| formula | symmetry | case | theory | result |
|---|---|---|---|---|
| Ni₆Pt₂Ge₃Si₅ | Pm | Bᵢ⁰ defect, 32 atoms/cell | SG4 | average DOS within approximately ±0.4 eV of the Fermi level 0.332 states/eV per atom |
| Ce3AlC | Pm-3m | - | MS0 | average DOS within approximately ±0.4 eV of the Fermi level 1.135 states/eV per atom; spin polarization near the Fermi level 44.25 %; maximum spin magnetic moment on a single atom 0.688 μB |
| Ba2AgZn3 | Fmmm | Li substituting for Ag, 1 in 4 | r²SCAN | average DOS within approximately ±0.4 eV of the Fermi level 0.736 states/eV per atom |
| La3Rh9B2Ge | P-3m1 | - | optB88-vdW | average DOS within approximately ±0.4 eV of the Fermi level 0.580 states/eV per atom |
| Ba2ZnSi3 | Fmmm | neutral Ba vacancy (next to 8 Si and 4 Zn), 24-atom cell | OFR2 | average DOS within approximately ±0.4 eV of the Fermi level 0.327 states/eV per atom |
| Zn₃CuSc₃Si₂ | P31m | Sn_Si defect, on 1 of 6 sublattice sites | HSE06 | average DOS within approximately ±0.4 eV of the Fermi level 0.233 states/eV per atom |
| SnLa₄SbSe₂ | P2/m | Sn_Se⁰ defect (site 2 of 2), 32 atoms/cell | HSE06 | average DOS within approximately ±0.4 eV of the Fermi level 0.243 states/eV per atom |
| PdPt₇Ge₂Si₆ | Pm | Vac_Pt⁰ defect (site 3 of 7), 32 atoms/cell | optB88-vdW | average DOS within approximately ±0.4 eV of the Fermi level 0.255 states/eV per atom |